Computed values

LaTa2N4 [#63], Y atom occupying a La lattice site, 1 in every 6 substituted; DFT-PBEsol; energy of substitution -0.4 eV
HgO [P3221], Pd substituting for Hg, 1 in 12; vdW-DF3-opt2; energy of substitution 1.1 eV
Ba2In2O5 [Ima2], Pb substituting for In (6-fold site), 1 in 8; optB86b-vdW (remark: doubtful: it includes the strain energy of another functional's geometry); energy of substitution 1.9 eV
SrPtCu4 [P-6m2], Ni substituting for Cu (6-fold site), 1 in 24; DFT (LDA) (remark: doubtful: it includes the strain energy of another functional's geometry); energy of substitution 0.2 eV
ordered Cd0.75Zn0.25S [#115], In atom occupying a Cd lattice site (site 2 of 2), 1 in every 12 substituted; PET-MAD-S 1.6 (machine-learned potential); energy of substitution 0.4 eV
Pb7SnSe3Te5 [#1], Sb atom occupying a Pb lattice site (site 2 of 7), 1 in every 14 substituted; rev-vdW-DF2 (remark: doubtful: it includes the strain energy of another functional's geometry); energy of substitution 1.4 eV
La4RhGa3 [#25], Sc atom occupying a La lattice site (next to 7 Ga), 1 in every 16 substituted; DFT-r2SCAN; energy of substitution 0.4 eV
BaZn5 [Cmcm], Au substituting for Zn (site 2 of 3), 1 in 20; MS-PBEl (remark: doubtful: it includes the strain energy of another functional's geometry); energy of substitution -0.6 eV
SnGe11 [#157], Sb atom occupying a Ge lattice site (site 3 of 5), 1 in every 66 substituted; DFT (LDA) (remark: doubtful: it includes the strain energy of another functional's geometry); energy of substitution 0.5 eV
LiH2OCl [#51], Br atom occupying a Cl lattice site, 1 in every 8 substituted; PET-OMat-S (machine-learned potential); energy of substitution 0.6 eV
Y2Au [#62], Cd atom occupying an Au lattice site, 1 in every 8 substituted; DFT-r2SCAN; energy of substitution 1.4 eV
Bi2Te3-type In2Te3 [#166], Cd atom occupying an In lattice site, 1 in every 14 substituted; DFT (LDA) (remark: doubtful: it includes the strain energy of another functional's geometry); energy of substitution 0.3 eV
BiTaO4 [Pnc2], Sb substituting for Bi, 1 in 4; WC (remark: doubtful: it includes the strain energy of another functional's geometry); energy of substitution 0.2 eV
NbSi4C5 [#119], Ge atom occupying a C lattice site (site 2 of 3), 1 in every 25 substituted; DFT-PBEsol; energy of substitution 3.4 eV
V2CdBr6, Ti substituting for V in a sheet, 1 in 10; DFT-PBEsol; energy of substitution -0.6 eV
Y3Rh2NiIn3 [#157], Lu atom occupying an Y lattice site, 1 in every 9 substituted; BEEF-vdW (remark: doubtful: it includes the strain energy of another functional's geometry); energy of substitution 0.2 eV